Calculated properties

| Compound | Case | Theory | Remark | Lowest principal value of the saddle's elastic dipole less the ground state's orientation average (positive if it expands the crystal) [eV] | Middle principal value of the saddle's elastic dipole less the ground state's orientation average (positive if it expands the crystal) [eV] | Highest principal value of the saddle's elastic dipole less the ground state's orientation average (positive if it expands the crystal) [eV] |
|---|---|---|---|---|---|---|
| B1 TiC | diffusion of carbon-site nitrogen via carbon vacancies, path: the lowest for long-range travel | RPBE | a rival form or path lies close; not checked against measurements | 6.2 | 9.2 | 23.0 |
| cubic diamond (C) | germanium diffusing interstitially, path: the lowest for long-range travel, charge +2 | GGA-PBEsol | a rival form or path lies close; the same calculation in r2SCAN missed its lab check | -35.0 | -2.1 | 32.7 |
| monoclinic ZrO2 | palladium diffusing interstitially, path: the lowest for long-range travel within one plane, charge 0 | r2SCAN meta-GGA | not checked against measurements | 2.3 | 14.7 | 23.6 |
| magnesium oxide (MgO) | arsenic diffusing interstitially, path: the lowest for long-range travel, charge -1 | HSE06 hybrid DFT | not checked against measurements | -2.7 | -1.1 | 15.3 |